{"compound": "amorphous phase of In-Ga-Zn-O with 1:1:2 cation stoichiometry", "system": "Zn atom (bonded to 4 O; 2.40 Å from the defect) at an O vacancy (charge +2; the missing O was bonded to 1 In, 1 Ga and 2 Zn; nearest metals Zn at 2.4 Å, Zn at 2.4 Å, Ga at 2.6 Å, Zn at 3.3 Å and Ga at 3.4 Å)", "method": "HSE06 on r2SCAN geometries", "remark": "such values missed their lab check; a learned potential made the glass; includes a lasting rearrangement of the glass", "⁶⁷Zn NQCC (C_Q) [MHz]": 30.6}
{"compound": "amorphous InGaZnO4 of low density (5.53 g/cm³)", "system": "Zn atom (bonded to 4 O; 3.51 Å from the defect) at an O vacancy (charge +2; the missing O was bonded to 3 In and 1 Zn; nearest metals In at 2.2 Å, In at 2.4 Å, In at 2.8 Å, In at 3.3 Å and Zn at 3.5 Å)", "method": "DFT-r2SCAN", "remark": "such values missed their lab check; a learned potential made the glass; includes a lasting rearrangement of the glass", "⁶⁷Zn NQCC (C_Q) [MHz]": 29.5, "ηQ": 0.65}
{"compound": "amorphous oxide of Ga and Zn in the atomic ratio 5:1", "system": "Zn atom (bonded to 4 O; to 5 O without the defect; 3.94 Å from the defect) at an O vacancy (charge 0; the missing O was bonded to 3 Ga; nearest metals Ga at 1.5 Å, Ga at 1.6 Å, Ga at 2.2 Å, Ga at 3.4 Å and Ga at 3.7 Å)", "method": "HSE06 on r2SCAN geometries", "remark": "such values missed their lab check; a learned potential made the glass", "⁶⁷Zn NQCC (C_Q) [MHz]": 15.7}
{"compound": "amorphous phase of In-Ga-Zn-O with 1:1:4 cation stoichiometry", "system": "Zn atom (bonded to 4 O; 3.77 Å from the defect) at an O vacancy holding one H (charge +1; as H on metal; the missing O was bonded to 4 Zn; nearest metals Zn at 2.0 Å, Zn at 2.0 Å, Zn at 2.0 Å, Zn at 3.0 Å and Zn at 3.4 Å)", "method": "LAK on r2SCAN geometries", "remark": "such values missed their lab check; a learned potential made the glass", "⁶⁷Zn NQCC (C_Q) [MHz]": 20.6}
{"compound": "amorphous phase of In-Ga-Zn-O with 2:1:2 cation stoichiometry", "system": "Zn atom (bonded to 4 O at 1.90 to 2.04 Å), sample 3, generated by quenching, no defect introduced", "method": "DFT-r2SCAN", "remark": "such values missed their lab check; a learned potential made the glass", "⁶⁷Zn NQCC (C_Q) [MHz]": -17.7, "ηQ": 0.38}
{"compound": "amorphous phase of In-Ga-Zn-O with 4:2:3 cation stoichiometry", "system": "Zn atom (bonded to 5 O at 1.95 to 2.19 Å), sample 1, generated by quenching, no defect introduced", "method": "r2SCAN with semicore states", "remark": "such values missed their lab check; a learned potential made the glass", "⁶⁷Zn NQCC (C_Q) [MHz]": -13.6}
{"compound": "amorphous In-Ga-Zn oxide (In:Ga:Zn = 2:1:1)", "system": "Zn atom (bonded to 4 O; to 5 O without the defect; 2.57 Å from the defect) at an O vacancy holding one H (charge -1; as H on metal; the missing O was bonded to 1 Ga and 2 Zn; nearest metals Zn at 1.6 Å, Ga at 1.6 Å, Zn at 2.2 Å, Zn at 2.6 Å and In at 3.3 Å)", "method": "DFT-r2SCAN", "remark": "such values missed their lab check; a learned potential made the glass; the structure isn't a minimum in HSE06; it may ionize in a larger cell; metals trap two of the electrons, and in HSE06 such forms are almost never as stable as charge +1", "⁶⁷Zn NQCC (C_Q) [MHz]": -20.4, "ηQ": 0.51}
{"compound": "amorphous oxide of In and Zn in the atomic ratio 1:3", "system": "Zn atom (bonded to 4 O at 1.94 to 2.06 Å), sample 2, generated by quenching, no defect introduced", "method": "LAK on r2SCAN geometries", "remark": "such values missed their lab check; a learned potential made the glass", "⁶⁷Zn NQCC (C_Q) [MHz]": -17.3}
{"compound": "amorphous oxide of In and Zn in the atomic ratio 2:1", "system": "Zn atom (bonded to 4 O at 1.89 to 2.12 Å), sample 2, generated by quenching, no defect introduced", "method": "LAK on r2SCAN geometries", "remark": "such values missed their lab check; a learned potential made the glass", "⁶⁷Zn NQCC (C_Q) [MHz]": -21.3}
{"compound": "amorphous In-Ga-Zn oxide (In:Ga:Zn = 5:1:3)", "system": "Zn atom (bonded to 4 O at 1.91 to 2.07 Å), defect-free, quenched sample 4", "method": "LAK on r2SCAN geometries", "remark": "such values missed their lab check; a learned potential made the glass", "⁶⁷Zn NQCC (C_Q) [MHz]": 18.1}
{"compound": "amorphous Ga-Zn oxide (Ga:Zn = 1:2)", "system": "Zn atom (bonded to 4 O; 3.33 Å from the defect) at an O vacancy holding one H (charge -1; as H on metal; the missing O was bonded to 1 Ga and 3 Zn; nearest metals Zn at 1.5 Å, Zn at 1.6 Å, Zn at 1.8 Å, Zn at 2.0 Å and Zn at 3.3 Å)", "method": "LAK on r2SCAN geometries", "remark": "such values missed their lab check; a learned potential made the glass; metals trap two of the electrons, and in HSE06 such forms are almost never as stable as charge +1", "⁶⁷Zn NQCC (C_Q) [MHz]": 12.5}
{"compound": "amorphous phase of In-Ga-Zn-O with 5:1:6 cation stoichiometry", "system": "Zn atom (bonded to 5 O; 2.70 Å from the defect) at interstitial H (charge -1; as a hydroxyl; nearest metals In at 2.5 Å, In at 2.6 Å, Zn at 2.6 Å, Zn at 2.7 Å and In at 2.9 Å)", "method": "HSE06 on r2SCAN geometries", "remark": "such values missed their lab check; a learned potential made the glass; it may ionize in a larger cell; metals trap two of the electrons, and in HSE06 such forms are almost never as stable as charge +1; includes a lasting rearrangement of the glass", "⁶⁷Zn NQCC (C_Q) [MHz]": -14.4}
{"compound": "amorphous oxide of Ga and Zn in the atomic ratio 2:1", "system": "Zn atom (neighbours O at 1.89, 1.91, 2.05 and 2.05 Å; nearest metal Ga at 2.80 Å; 3.63 Å from the defect) at an O vacancy (charge +2; the missing O was bonded to 2 Ga and 2 Zn; nearest metals Ga at 1.8 Å, Zn at 2.3 Å, Zn at 2.6 Å, Ga at 2.6 Å and Zn at 3.0 Å)", "method": "HSE06 on r2SCAN geometries", "remark": "such values missed their lab check; a learned potential made the glass; includes a lasting rearrangement of the glass", "⁶⁷Zn NQCC (C_Q) [MHz]": -27.0, "ηQ": 0.68}
{"compound": "amorphous oxide of In and Zn in the atomic ratio 1:2", "system": "Zn atom (bonded to 4 O at 1.90 to 2.05 Å), sample 1, generated by quenching, no defect introduced", "method": "HSE06 on r2SCAN geometries", "remark": "such values missed their lab check; a learned potential made the glass", "⁶⁷Zn NQCC (C_Q) [MHz]": -29.2}
{"compound": "amorphous In-Zn oxide (In:Zn = 5:1)", "system": "Zn atom (bonded to 4 O at 1.91 to 2.03 Å), defect-free, quenched sample 1", "method": "r2SCAN with semicore states", "remark": "such values missed their lab check; a learned potential made the glass", "⁶⁷Zn NQCC (C_Q) [MHz]": 20.0}
{"compound": "amorphous oxide of Ga and Zn in the atomic ratio 1:5", "system": "Zn atom (with a share of the trapped electrons; neighbours O at 1.91, 2.05 and 2.37 Å; nearest metal Zn at 2.50 Å; 2.4 Å from the defect) at interstitial H (charge -1; as a hydroxyl; nearest metals Zn at 2.3 Å, Zn at 2.4 Å, Ga at 2.5 Å, Zn at 2.5 Å and Zn at 2.6 Å)", "method": "HSE06 on r2SCAN geometries", "remark": "such values missed their lab check; a learned potential made the glass; it may ionize in a larger cell; metals trap two of the electrons, and in HSE06 such forms are almost never as stable as charge +1; includes a lasting rearrangement of the glass; the sign means little, as η is near 1", "⁶⁷Zn NQCC (C_Q) [MHz]": -33.6, "ηQ": 0.86}